Computed values

When α-cristobalite SiO2(101) bearing 4.9 single silanols per nm², after substitution of 2.5 OH per nm² by F (simulation cell with a 1.63 nm² cross-section parallel to the surface) is calculated with r²SCAN+rVV10 (remark: from a provisional projection), the initial mean ICOHP of intact Si–O backbonds, surface Si later bonded to 1 added F is -8.98 eV and the mean ICOHP of the intact Si–O back bonds after modification, for surface Si bonded to 1 added F is -9.11 eV.
When hydroxylated m-HfO2(001) [7.6 bridging OH nm⁻², 3.8 OH nm⁻² → Br] (simulation cell with a 1.05 nm² cross-section parallel to the surface) is calculated with r²SCAN+rVV10 (remark: from a provisional projection), the initial mean ICOHP of intact Hf–O backbonds, surface Hf later bonded to 1 added Br is -4.62 eV and the mean ICOHP of the intact Hf–O back bonds after modification, for surface Hf bonded to 1 added Br is -5.20 eV.